Simulation summary

| Compound | Symmetry | Functional | Debye temperature from elastic wave velocities [K] |
|---|---|---|---|
| In4NP2As | Pm | GFN1-xTB (tight binding) | 231.8 |
| Al3PAs2 | Cmc21 | PET-OMat-S (machine-learned potential) | 424.1 |
| CsLi2Bi | Pmmn | SevenNet-0 (machine-learned potential) | 114.8 |
| ScGe2TaO8 | I-4m2 | GGA-PBEsol | 564.0 |
| AgBa2P | R-3m, No. 166 | GGA-PBEsol | 162.8 |
| ordered In0.4Al0.6As | I-4m2, No. 119 | r²SCAN | 326.0 |
| MgCuZn2O4 | Pmm2 | rVV10 | 323.4 |
| In2PAs | C2/m | PET-OMAD-S (machine-learned potential) | 235.2 |